First-principles data

Formula	Symmetry	Case	Method	Nearest-neighbor In-N distance (charge state +3) [Å]	Indium displacement from the lattice site in the +3 charge state [Å]	Nearest-neighbor In-N distance (charge state +2) [Å]	Indium displacement from the lattice site in the +2 charge state [Å]	Nearest-neighbor In-N distance (charge state +1) [Å]	Indium displacement from the lattice site in the +1 charge state [Å]
Si2CN4	Aea2	In on C's site	DD-RSH-CAM	2.12	2.30	2.03	1.92	1.92	1.49